First-principles data

We ran r²SCAN+rVV10 on antipolar orthorhombic (Pbca) Hf0.25Zr0.75O2 with La on 12.5% of the cation sites and compensating vacancies on 3.12% of the O sites (stress-free, one quasi-random Zr21Hf7La4O62 cell) and found that its effective coordination number of La is 7.1, its average length of bonds to La is 2.427 Å, its effective coordination number of Zr is 6.5, its average length of bonds to Zr is 2.142 Å, its effective coordination number of Hf is 6.6 and its average length of bonds to Hf is 2.131 Å.